Computed values

- In3B2P2As3 (space group Cm): DFT (PBEsol) (remark: doubtful: it relaxed to a cell whose proportions differ from the given one's by over 8%) density of states within about 0.4 eV of the Fermi level 0.099 states/eV per atom
- ordered In0.5Ga0.25Al0.25Te (space group I-42m): hybrid DFT (HSE06) volume 30.9 Å³/atom
- AlZn5Y6 (space group Cmmm): hybrid DFT (HSE06) density of states within about 0.4 eV of the Fermi level 0.612 states/eV per atom
- Ir2Ru3Cu3 (space group P-3m1): DFT (PBEsol) volume 13.0 Å³/atom
- GaIrSc (100) (space group Pnma), 9.5 Å film: HISS density of states within about 0.2 eV of the Fermi level 0.517 states/eV per atom
- BiSO (space group I4/mmm), neutral vacancy on the bismuth sublattice, 30-atom cell: hybrid DFT (HSE06) calculated gap between filled and empty levels 0.000 eV
- Cu2SrO2 (space group I41/amd): r2SCAN+D3(BJ) calculated widest gap near the Fermi level 2.046 eV, calculated gap between filled and empty levels 2.046 eV [lab value: optical gap = 3.3 eV (tetragonal, direct, approximate)]
- Ba2OHI (space group C2/m), (100) surface, 12.2 Å film: DFT (r2SCAN) electron affinity 1.18 eV
- In2Al2P3As (space group Fmm2), neutral As-on-In antisite, 32-atom cell, from the pure elements: MS1 (remark: doubtful: it includes the strain energy of another functional's geometry) formation energy 2.02 eV
- B4PAs2Sb (space group R3m), neutral antimony-on-phosphorus antisite defect, 32-atom cell, from the pure elements: r2SCAN+D4 formation energy 1.59 eV
- CdAlSbTe (space group R3m), Ag substituting for Cd, 1 in 7: DFT-LDA calculated widest gap near the Fermi level 0.762 eV, calculated gap between filled and empty levels 0.000 eV
- In3La5 (101) (space group I4/mcm), 11.0 Å film: vdW-DF-C09 work function 2.57 eV
- ZnAu4PdMg2 (space group P4/mmm), indium replacing gold, 1 in 16: PET-OMAD-S (machine-learned potential) substitution energy 0.36 eV
- ZnN6 (space group C2), gold replacing zinc, 25% Au: TPSS net spin moment of the cell 1 μB, largest spin moment on one atom 0.385 μB
- WReSe4, sheet: SCAN work function 4.36 eV
- RuCr2 (space group Fd-3m), neutral vacancy on the chromium sublattice, 24-atom cell, Ru-rich: r2SCAN-L (remark: doubtful: it includes the strain energy of another functional's geometry) formation energy 1.65 eV